Calculated properties

gas-phase dissociation GeF4(py)⁻ → GeF4⁻ + pyridine, py: pyridine by ωB97M-V//ωB97X-D3(BJ) (remark: not checked against measurements) => dissociation energy at 0 K 0.63 eV
Re(OH)⁻(g) → Re(g) + OH⁻(g) by ωB97M-V//ωB97X-D3(BJ) (remark: not checked against measurements; includes a large, rough spin-orbit shift) => dissociation energy at 0 K 2.54 eV
gas-phase dissociation SnEt2Cl2⁻ → SnEt2Cl⁻ + Cl by ωB97M-V//ωB97X-D3(BJ) (remark: not checked against measurements) => dissociation energy at 0 K 2.91 eV
gas-phase dissociation ZnMe(NiPr2)⁺ → Zn(NiPr2) + CH3⁺ by ωB97M-V//ωB97X-D3(BJ) (remark: not checked against measurements) => dissociation energy at 0 K 6.00 eV
VBr2⁺ formation from gaseous VBr3⁺ by neutral loss of Br by ωB97M-V//ωB97X-D3(BJ) (remark: not checked against measurements; unsure, as CCSD(T) disagrees) => dissociation energy at 0 K 2.46 eV
the gas-phase dissociation HCl⁺ → Cl⁺ + H by ωB97M-V//ωB97X-D3(BJ) (remark: not checked against measurements) => dissociation energy at 0 K 4.74 eV
dissociation of InH2I⁻ into InHI and H⁻ in the gas phase by ωB97M-V//ωB97X-D3(BJ) (remark: not checked against measurements) => dissociation energy at 0 K 3.35 eV
gas-phase dissociation RhCp(CO)(PH3)⁻ → Rh(CO)(PH3) + Cp⁻ by ωB97M-V//ωB97X-D3(BJ) (remark: not checked against measurements) => dissociation energy at 0 K 1.81 eV